Simulation summary

Formula; Symmetry; Method; Density of states N(E) averaged over approximately E_F ± 0.2 eV [states/eV per atom]
NaAg2; Fd-3m, cubic; vdW-DF-cx; 0.277